Computed values

At the HSE level, Hf2V3Co in R-3m shows a calculated energy gap of 0.00 eV. At the LAK level, tetragonal NbAg$_{2}$LiSe$_{4}$ in P$\bar{4}$2m shows a calculated energy gap of 1.46 eV. According to HSE, Cu2CdGeSeS3 in P1 has a calculated energy gap of 1.45 eV. At the HSE level, AgInSTe in Cc shows a calculated energy gap of 1.15 eV. At the GW (G0W0 from HSE06) level, NaS in P-1 shows a calculated energy gap of 4.32 eV. According to HSEsol, cubic W$_{2}$VHf in F$\bar{4}$3m has a calculated energy gap of 0.00 eV. At the GW (G0W0 from HSE06) level, beta-barium fluorozirconate (+3% equibiaxial strain in (001), other strain components zero) shows a calculated energy gap of 10.84 eV. According to HSE, CdMgO2 in P63/mmc has a calculated energy gap of 0.62 eV.